Calculated properties

Neutral antisite tellurium on the sulfur sublattice ($\mathrm{Te_{S}}$) in ordered CdS$_{0.25}$Se$_{0.5}$Te$_{0.25}$ in Amm2 (supercell of 32 atoms) was studied in r²SCANh, where its calculated largest spacing between adjacent energy levels near the Fermi level equals 1.285 eV and its calculated energy gap between occupied and unoccupied states equals 1.285 eV. V substituting for Mo in ZnTeMoO6 in P21212 (1 in 4) was studied in HISS, where its calculated largest spacing between adjacent energy levels near the Fermi level equals 2.778 eV, its calculated energy gap between occupied and unoccupied states equals 1.507 eV, its net spin magnetic moment per cell equals 1 μ_B and its maximum local spin moment equals 0.249 μ_B. Within HSE06, germanium on the indium site ($\mathrm{Ge_{In}}$) (next to 2 As and 2 P) in In$_3$Ga$_3$PAs$_5$ in Pm (site fraction 1/6) is found to have a calculated largest spacing between adjacent energy levels near the Fermi level of 0.411 eV and a calculated energy gap between occupied and unoccupied states of 0.000 eV. Within r²SCAN+rVV10, LuSBr in Pmmn is found to have a calculated largest spacing between adjacent energy levels near the Fermi level of 3.114 eV and a calculated energy gap between occupied and unoccupied states of 3.114 eV. Mn substituting for Cu in BaCu2O2 in I41/amd (1 in 12) was studied in HISS, where its calculated largest spacing between adjacent energy levels near the Fermi level equals 1.364 eV, its calculated energy gap between occupied and unoccupied states equals 1.025 eV, its net spin magnetic moment per cell equals 4 μ_B and its maximum local spin moment equals 3.604 μ_B. Within HSE06, neutral antisite cadmium on the polonium sublattice ($\mathrm{Cd_{Po}}$) in Cs$_2$Cd$_2$SPo$_2$ in C2/m (supercell of 28 atoms) is found to have a calculated largest spacing between adjacent energy levels near the Fermi level of 0.624 eV and a calculated energy gap between occupied and unoccupied states of 0.196 eV. Within HSE06, silicon on the arsenic site ($\mathrm{Si_{As}}$) (site 1 of 4) in Ga$_2$AlAs$_2$Sb in P3m1 (site fraction 1/12) is found to have a calculated largest spacing between adjacent energy levels near the Fermi level of 0.440 eV and a calculated energy gap between occupied and unoccupied states of 0.000 eV. N substituting for O (site 1 of 2) in KNaWO2F4 in P4/nmm (12.5% N) was studied in DD-RSH-CAM, where its calculated largest spacing between adjacent energy levels near the Fermi level equals 5.916 eV, its calculated energy gap between occupied and unoccupied states equals 5.916 eV, its net spin magnetic moment per cell equals 1 μ_B and its maximum local spin moment equals 0.679 μ_B. A neutral K interstitial in Rb2K2OBr2 in I4/mmm (35-atom cell) was studied in r²SCAN+D3(BJ)-ATM, where its calculated largest spacing between adjacent energy levels near the Fermi level equals 1.236 eV and its calculated energy gap between occupied and unoccupied states equals 0.000 eV. Silicon on the phosphorus site ($\mathrm{Si_{P}}$) in AlPSe$_3$ in C2/m (site fraction 1/6) was studied in r²SCAN+D3(BJ)-ATM, where its calculated largest spacing between adjacent energy levels near the Fermi level equals 0.530 eV and its calculated energy gap between occupied and unoccupied states equals 0.000 eV. Lanthanum on the barium site ($\mathrm{La_{Ba}}$) (site 2 of 4) in Ba$_5$CrN$_5$ in C2/m (site fraction 1/20) was studied in r²SCANh, where its calculated largest spacing between adjacent energy levels near the Fermi level equals 0.466 eV, its net spin magnetic moment per cell equals 1 μ_B and its maximum local spin moment equals 0.061 μ_B. A neutral tin monovacancy ($\mathrm{V_{Sn}}$) in a sheet of Sn$_2$PtS$_6$ (supercell of 27 atoms) was studied in HSE06, where its calculated largest spacing between adjacent energy levels near the Fermi level equals 1.817 eV and its calculated energy gap between occupied and unoccupied states equals 1.817 eV. Within HSE06, barium on the potassium site ($\mathrm{Ba_{K}}$) in KLa$_2$TaO$_6$ in R3 (site fraction 1/4) is found to have a calculated largest spacing between adjacent energy levels near the Fermi level of 3.966 eV, a calculated energy gap between occupied and unoccupied states of 0.844 eV, a net spin magnetic moment per cell of 1 μ_B and a maximum local spin moment of 0.293 μ_B. Within optB88-vdW, K substituting for Ca in CaGeO3 perovskite in Pnma (25% K) is found to have a calculated largest spacing between adjacent energy levels near the Fermi level of 1.558 eV and a calculated energy gap between occupied and unoccupied states of 0.000 eV. Within HSE06, CsLi$_2$H$_3$O$_3$ in P2$_1$/m is found to have a calculated largest spacing between adjacent energy levels near the Fermi level of 5.922 eV and a calculated energy gap between occupied and unoccupied states of 5.922 eV. Within HSE06, tantalum on the molybdenum site ($\mathrm{Ta_{Mo}}$) in H$_2$MoO$_3$Cl$_2$ in Pmn2$_1$ (site fraction 1/4) (remark: doubtful) is found to have a calculated largest spacing between adjacent energy levels near the Fermi level of 1.904 eV. Within HISS, a neutral vanadium monovacancy ($\mathrm{v_{V}}$) in VTaO$_4$ in P2/c (supercell of 24 atoms) (remark: doubtful) is found to have a calculated largest spacing between adjacent energy levels near the Fermi level of 3.354 eV. Within r²SCAN, orthorhombic BaSi$_2$ is found to have a calculated largest spacing between adjacent energy levels near the Fermi level of 1.028 eV and a calculated energy gap between occupied and unoccupied states of 1.028 eV. Experiment gives it a band gap of 1.3 eV (orthorhombic, BaSi2 type, 300 K, indirect; one of two listed values). Chlorine on the sulfur site ($\mathrm{Cl_{S}}$) in Cu$_3$VS$_3$Se in R3m (site fraction 1/12) was studied in PBE0, where its calculated largest spacing between adjacent energy levels near the Fermi level equals 2.352 eV, its calculated energy gap between occupied and unoccupied states equals 2.352 eV, its net spin magnetic moment per cell equals 1 μ_B and its maximum local spin moment equals 1.028 μ_B. Pb$_4$Sn$_3$S$_6$Se in Cm was studied in HLE17, where its calculated largest spacing between adjacent energy levels near the Fermi level equals 1.021 eV and its calculated energy gap between occupied and unoccupied states equals 1.021 eV. Within AK13, a neutral scandium monovacancy ($\mathrm{V_{Sc}}$) (site 1 of 4) in Y$_3$Sc$_4$AlN$_8$ in P2 (supercell of 32 atoms) (remark: doubtful: the cells may be in different spin or electronic states, so their differences needn't come from the stated change) is found to have a calculated largest spacing between adjacent energy levels near the Fermi level of 1.257 eV and a calculated energy gap between occupied and unoccupied states of 0.000 eV. Ca substituting for Na in NaAg3HfS4 in P-43m (1 in 4) was studied in PBEsol, where its calculated largest spacing between adjacent energy levels near the Fermi level equals 1.257 eV and its calculated energy gap between occupied and unoccupied states equals 0.000 eV. ordered In$_{0.25}$Al$_{0.75}$As$_{0.25}$Sb$_{0.75}$ in Pm was studied in DD-r²SCANH, where its calculated largest spacing between adjacent energy levels near the Fermi level equals 0.979 eV and its calculated energy gap between occupied and unoccupied states equals 0.979 eV. Vanadium on the aluminum site in cubic double perovskite Sr$_2$AlTaO$_6$ (site fraction 1/4) was studied in TM, where its calculated largest spacing between adjacent energy levels near the Fermi level equals 1.967 eV and its calculated energy gap between occupied and unoccupied states equals 0.000 eV. tetragonal zircon BiVO$_4$ in I4$_1$/amd was studied in BEEF-vdW, where its calculated largest spacing between adjacent energy levels near the Fermi level equals 2.714 eV and its calculated energy gap between occupied and unoccupied states equals 2.714 eV. CuCrO$_2$ in C2/m was studied in GW (G₀W₀@r²SCAN), where its calculated largest spacing between adjacent energy levels near the Fermi level equals 2.801 eV and its calculated energy gap between occupied and unoccupied states equals 2.801 eV. In experiments on CuCrO2 (R-3m), the band gap is 3.2 eV. K2TaNbO6 in Imm2 was studied in r²SCAN+SOC, where its calculated largest spacing between adjacent energy levels near the Fermi level equals 2.474 eV and its calculated energy gap between occupied and unoccupied states equals 2.474 eV. Experimentally, KTa0.5Nb0.5O3 (alloy) has a band gap of 3.6 eV. Within PBEsol+D3, barium on the lanthanum site ($\mathrm{Ba_{La}}$) in LaO$_2$ in Immm (site fraction 1/10) (remark: doubtful: the moment doesn't fit the electron count, so bands are partly filled on this k-mesh) is found to have a calculated largest spacing between adjacent energy levels near the Fermi level of 2.965 eV and a calculated energy gap between occupied and unoccupied states of 0.000 eV. Within HSE06, chlorine on the oxygen site ($\mathrm{Cl_{O}}$) (site 1 of 7) in alpha-Na$_2$Cr$_2$O$_7$ in P-1 (site fraction 1/28) is found to have a calculated largest spacing between adjacent energy levels near the Fermi level of 3.099 eV, a calculated energy gap between occupied and unoccupied states of 3.099 eV, a net spin magnetic moment per cell of 1 μ_B and a maximum local spin moment of 0.811 μ_B. Sr$_2$VPO$_7$ in Cm was studied in HSE06, where its calculated largest spacing between adjacent energy levels near the Fermi level equals 5.119 eV and its calculated energy gap between occupied and unoccupied states equals 5.119 eV. A neutral hydrogen monovacancy ($\mathrm{V_{H}}$) in Fr$_2$PdH$_6$ in Fm-3m (supercell of 36 atoms) was studied in HSE06, where its calculated largest spacing between adjacent energy levels near the Fermi level equals 1.793 eV, its calculated energy gap between occupied and unoccupied states equals 1.793 eV and its net spin magnetic moment per cell equals 1 μ_B. Within HSE06, nitrogen on the phosphorus site ($\mathrm{N_{P}}$) in ordered MgSnP$_{0.5}$As$_{1.5}$ in C2 (site fraction 1/4) is found to have a calculated largest spacing between adjacent energy levels near the Fermi level of 1.130 eV and a calculated energy gap between occupied and unoccupied states of 1.130 eV.